| Crystal | Symmetry | measured | Functional | Remark | Computed energy gap [eV] |
|---|---|---|---|---|---|
| wurtzite InSb | P63mc | InSb (sphalerite, F-43m): band gap = 0.18 eV (at Γ) | B3LYP | doubtful: the run may have ended in a false, metastable or unconverged electronic or spin state | 0.47 |
| BaSrZr<sub>2</sub>O<sub>6</sub> | Amm2, No. 38 | - | HSE06@PBE | - | 5.11 |